Task: estimate the DFT (r2SCAN) result for Sr8NiIn2 [C2/m].
Answer: volume per atom 44.1 Å^3/atom

Task: estimate the DFT (r2SCAN) result for HfRhSn [P-62c].
Answer: ρλ along the worst axis 86.5 ×10⁻¹⁶ Ω m²

Task: estimate the r2SCAN+U+rVV10 result for BiCrO4 [P2_1/c].
Answer: heat of formation -1.63 eV/atom

Task: estimate the DFT (r2SCAN) result for Cu3Pd4O12 [Im-3].
Answer: ħω_p (intraband, unscreened) 2.25 eV, energy of the lowest plasmon mode 7.42 eV, solar-weighted absorptance of an optically thick sample 61 %, daylight transmittance of a 10 nm film 37 % and mean interband ε″ (800–2500 nm) 9.3

Task: estimate the DFT (r2SCAN) result for Y6Fe2In [Immm].
Answer: Y 4d PDOS per atom integrated over occupied states 2.1, occupied Y 4d band center relative to the Fermi level -1.34 eV, Fe 3d PDOS per atom integrated over occupied states 6.8, occupied Fe 3d band center relative to the Fermi level -2.27 eV, In 5s PDOS per atom integrated over occupied states 1.2 and occupied In 5s band center relative to the Fermi level -5.65 eV

Task: estimate the DFT (r2SCAN) result for ZnBeS2 [Cm].
Answer: splitting of the top two valence bands 0.10 eV

Task: estimate the r2SCAN+rVV10 result for C10H9I3N2 [P-1].
Answer: electron band mass 0.42 m_0

Task: estimate the r2SCAN+rVV10 result for Cs2NbBr6 [Fm-3m].
Answer: heat of formation -1.59 eV/atom

Q: What does DFT (r2SCAN) give for MgGeO3 [Pbca]?
A: The electron band mass is 0.40 m_0.

Q: What does DFT (r2SCAN) give for MgPtZn11 [C2/m]?
A: The density of states at the Fermi energy including spin-orbit interaction is 0.29 per eV per atom and the E_coh with spin-orbit coupling is 1.91 eV/atom.

Q: What does r2SCAN+rVV10 give for DyHBr2 [R3m]?
A: The splitting of the top two valence bands is 0.95 eV.

Q: What does DFT (r2SCAN) give for ZrTiSbAs [P-3m1]?
A: The reflectivity for light of wavelength 450 nm is 48 %, the reflectivity for light of wavelength 550 nm is 47 %, the reflectivity for light of wavelength 633 nm is 50 % and the reflectivity for light of wavelength 650 nm is 50 %.